First-principles data

Compound	System	Theory	Normal component of stress at 15% extension [GPa]	Normal component of stress at 18% extension [GPa]	Normal component of stress at 21% extension [GPa]	Normal component of stress at 21.75% extension [GPa]
S substituting for Cu at the Σ5 (210)[001] symmetric tilt grain boundary in fcc Cu	one S atom per 0.14 nm² of boundary, pulled along its normal at 0 K with the lateral lattice held, 30-site bicrystal 3.6 Å across at its narrowest with boundaries 12 Å apart, strain counted from the clean bicrystal's length, tension positive	RPBE	5.2	7.7	9.6	9.9